DFT results

With r2SCAN with semicore states, we obtain for an O atom (bonded to 2 In, 1 Ga and 1 Zn at 1.85 to 2.47 Å) in melt-quenched amorphous InGaZnO4 (quench rate 270 K/ps) (defect-free, quenched sample 3) (remark: such values missed their lab check; a learned potential made the glass; the sign means little, as η is near 1) a ¹⁷O quadrupole coupling C_Q (eQV_zz/h) of -3.51 MHz.